Calculated properties

tantalum hemicarbide (P3̄m1), interstitial Li (Liᵢ) | r2SCAN meta-GGA (remark: not checked against measurements) | solution energy of Li relative to bulk Li: 3.72 eV
(2×1)-reconstructed silicon (100) surface with one chlorine atom bonded to each dimer atom, one impact of a neutral 5 eV F atom, incident along the normal, on a line that passes 1.91 Å from Si 1.2 Å below the top and 0.14 Å from Si 2.5 Å below the top, slab at 0 K | r2SCAN molecular dynamics (remark: the total energy wasn't well conserved; one trajectory, not a mean) | final kinetic energy Ek of the atoms left behind after a 296 fs simulation: 2.99 eV | net potential energy gained by the end of the 296 fs simulation: 1.14 eV | total energy absorbed by the damping that represents the bulk at the final time of 296 fs: 0.87 eV
MoO(OH)Cl₂/MoSi₂(110) (tetragonal phase, Mo/Si-terminated) | rev-vdW-DF2 | oxygen–hydrogen bond length in the adsorbate: 0.97 angstrom
cubic scandia, F–F complex (FO–FO), charge 0, atom: Sc with 4 O at 2.06 to 2.19 Å and 2 F at 2.06 to 2.66 Å, 2.0 Å from the defect | HSE06 ΔSCF on r2SCAN geometries (remark: such values missed their lab check, which had only other elements) | Sc 2p binding energy shift with respect to the corresponding site in the pristine bulk: -1.44 eV | Sc 2p core-level binding energy shift relative to the average over Sc sites in the perfect crystal: -1.47 eV
[Ru(HO₂)₃(H₂O)₃]⁺ cation in water, distorted octahedral, singlet, ligand bound by 3 O, protonated at O ×3; ligand, in any protonation state: peroxide | ωB97M-V/SMD//B3LYP-D4 with no outer waters (remark: a structure keeps a stray imaginary mode) | q_IAO(Ru): 1.46 e | mean IAO group charge of a coordinated HO₂ unit: -0.33 e | average IAO charge per water ligand: 0.18 e | most positive IAO partial charge among the hydrogen atoms: 0.445 e
germanium, interstitial P (Pᵢ), charge -1 | DFT (PBEsol) (remark: rough, as its electronic state depends on the k-points) | P-Ge bond length (2 nearest Ge atoms): 2.26 angstrom | P–Ge distance (3rd to 4th nearest Ge atoms): 2.71 angstrom | 5th to 6th shortest P–Ge interatomic distance: 2.92 angstrom
zinc-blende GaAs (F-43m), Si on As's site next to Si on Ga's site, charge 0, atom: Si with 1 Si at 2.34 Å and 3 Ga at 2.40 Å, part of the defect | PBEsol ΔSCF on r2SCAN geometries (remark: such values missed their lab check; one k-point can split like atoms by about 0.3 eV; the frozen core may make Si's shifts 10 to 20% too large; less sure, as charge may have moved towards the hole) | Si 2p binding energy minus that of silicon substituting for gallium in charge state +1: -2.13 eV
Cu substituting for Si at the coincidence interface of tetragonal MoSi₂(110) with bcc Ta(110), one solute atom per 1.06 nm², matched at 3:7 surface cells, rotated by 24.7°, Ta strained by 1.4% and -3.1% | r2SCAN meta-GGA (remark: this method missed its lab check; an idealized interface, with no sites tried inside the Ta; the conductor would break within itself first) | Rice-Wang change in work of separation per solute atom, solute on the Ta fracture surface (negative if embrittling): -0.02 eV | ΔW_sep per unit area, solute staying with the Ta slab on separation: 0.00 J/m2